LC-ωPBE-D3(BJ)/SMD//B3LYP-D4 gives the wet chemical oxidation of the Si-Si bond of SiH(SiH$_{3}$)(OH)-SiH$_{3}$ (Si cluster model) with aqueous H$_{2}$SO$_{5}$ (stepwise oxidation mechanism, with 3 additional explicit waters, etchant as a preformed complex at 1 M) (remark: this method missed its lab check) a Gibbs energy barrier at 25 °C (largest rise from the reactants or any minimum reached first) of 110.3 kJ/mol and a log10 of the Eyring rate per bond in s⁻¹ (25 °C, 1 mol/L of preassociated etchant) of -6.5.
LAK with a full core hole on r²SCAN geometries gives an O atom (neighbours Ga at 1.95 Å (which has 6 O), In at 2.00 Å (4 O), In at 2.08 Å (5 O)) in amorphous InGaO_x (In/Ga = 3/1) (quenched structure 5, no defects, broadening of 1 eV, energy axis shifted so the ZnO peak matches experiment) (remark: such values missed their lab check; a learned potential made the glass) an onset of the O K-edge absorption (where the cross-section reaches 0.25 Mb) of 531.13 eV, a centroid of the O K-edge absorption (over 528 to 548 eV) of 538.56 eV, a peak energy of the O K-edge absorption (1st of 5 peaks) of 532.4 eV, a peak energy of the O K-edge absorption (2nd of 5 peaks) of 535.1 eV, a peak energy of the O K-edge absorption (3rd of 5 peaks) of 538.4 eV and a peak energy of the O K-edge absorption (4th of 5 peaks) of 540.5 eV.
r2SCAN gives an In atom (neighbours O at 2.13, 2.18, 2.18, 2.18, 2.19 and 2.29 Å; nearest metal In at 3.09 Å; 4.64 Å from the defect) at an O vacancy with one H 2.5 Å away (charge 0; as H on metal; the missing O was bonded to 3 In and 1 Zn; the metals nearest to the vacant site are In at 2.0 Å, In at 2.4 Å, In at 2.5 Å, In at 2.5 Å and Zn at 3.7 Å) in amorphous In-Zn oxide (In:Zn = 5:1) (remark: not checked against measurements; a learned potential made the glass; it may ionize in a larger cell; this method's Ga and In couplings were 30 to 70% too small in two measured radicals; the isotropic part lacks core polarization; this form is never the stable one in HSE06) an isotropic ¹¹⁵In hyperfine coupling of 72.0 MHz, a principal ¹¹⁵In hyperfine value (smallest in size) of 70.6 MHz, a principal ¹¹⁵In hyperfine value (middle in size) of 71.3 MHz and a principal ¹¹⁵In hyperfine value (largest in size) of 74.0 MHz.
HSE06 on r²SCAN geometries predicts that an In atom (bonded to 6 O at 2.07 to 2.29 Å) in amorphous InGaO_x (In/Ga = 1/5) (sample 8, generated by quenching, no defect introduced) (remark: such values missed their lab check, which had only other elements; a learned potential made the glass) has a quadrupole coupling C_Q of ¹¹⁵In of -268 MHz.